## InGaZnO₄ (amorphous, quench rate = 270 K/ps), O atom (bonded to 1 In, 1 Ga and 2 Zn; 2.81 Å from the defect) at an O vacancy holding one H (charge +1; as H on metal; the missing O was bonded to 1 In, 1 Ga and 2 Zn; nearest metals Ga at 1.9 Å, Zn at 2.0 Å, In at 2.1 Å, Zn at 2.6 Å and Ga at 3.5 Å)
LAK on r2SCAN geometries results
remark: such values missed their lab check; a learned potential made the glass
C_Q(¹⁷O): -2.89 MHz